At the HSE06 on r2SCAN geometries level, an O atom (bonded to 1 In and 2 Ga; 2.70 Å from the defect) at interstitial H (charge -1; as H on metal; nearest metals Ga at 1.5 Å, In at 2.5 Å, Ga at 2.6 Å, Ga at 3.1 Å and In at 3.4 Å) in amorphous indium gallium oxide with an atomic In:Ga ratio of 2:1 (remark: such values missed their lab check; a learned potential made the glass; usually not the lowest form at this charge; includes a lasting rearrangement of the glass) shows a ¹⁷O QCC (C_Q) of 6.37 MHz.